DFT results

Calculations on a neutral Se-on-S antisite defect (site 1 of 3) in S5SeZn6 (space group C2) (36-atom cell, from the pure elements) with PBEsol yield a formation energy E_f of 0.36 eV.

Calculations on a neutral Cu interstitial in SrMgCu10 (space group Pmmm) (24-atom cell, from the pure elements) with MS-PBEl (remark: doubtful: it includes the strain energy of another functional's geometry) yield a formation energy E_f of 0.20 eV.

Calculations on a neutral Al vacancy defect (next to 6 Al and 6 Cr) in AlCCrTi (space group P-6m2) (32-atom cell, from the pure elements) with PBEsol (remark: doubtful: the cells may be in different spin or electronic states, so their differences needn't come from the stated change) yield a formation energy E_f of 2.46 eV.

With r2SCAN+D3(BJ)-ATM, we obtain for a neutral N-on-Br antisite defect in Ba2BrCIN2 (space group Cm) (28-atom cell, from the pure elements) (remark: doubtful: it relaxed to a cell whose proportions differ from the given one's by over 8%) a formation energy E_f of 6.28 eV.

With PBEsol, we obtain for a neutral F vacancy defect (4-fold site) in F3Li2Rb (space group I4/mmm) (30-atom cell, from the pure elements) a formation energy E_f of 6.66 eV.

Calculations on a neutral Mg-on-Sr antisite (next to 12 Ag, 3 Mg and 1 Sr) in Sr3MgAg8 (space group Cm) (36-atom cell, from the pure elements) with r²SCAN yield a formation energy E_f of 0.41 eV.

With PET-OMat-S (machine-learned potential), we obtain for a neutral Si vacancy defect (site 1 of 3) in ordered Si0.5Ge0.5 (space group C2) (30-atom cell, Ge-rich) a formation energy E_f of 2.95 eV.

Calculations on a neutral Te-on-Se antisite (site 1 of 2) in Zn4Se3Te (space group Amm2) (32-atom cell, from the pure elements) with HSE06 (remark: doubtful: it includes the strain energy of another functional's geometry) yield a formation energy E_f of 0.65 eV.

With r2SCAN+SOC, we obtain for a neutral C-on-N antisite defect (site 1 of 4) in CN4Nb2Zr3 (space group Cm) (30-atom cell, from the pure elements) (remark: doubtful: it includes the strain energy of another functional's geometry) a formation energy E_f of 1.19 eV.

With PET-MAD-S 1.6 (machine-learned potential), we obtain for a neutral Zr vacancy defect (site 3 of 5) in InNZr4 (space group P2/m) (24-atom cell, from the pure elements) a formation energy E_f of 1.77 eV.

With HSE06, we obtain for a neutral vanadium vacancy defect (site 4 of 7) in CoV15 (space group Cmmm) (32-atom cell, Co-rich) (remark: doubtful: it includes the strain energy of another functional's geometry) a formation energy E_f of 2.77 eV.

With HSE06, we obtain for a neutral O vacancy defect (site 4 of 5) in Ca2MnO7V (space group Cm) (33-atom cell, from the pure elements) a formation energy E_f of 0.89 eV.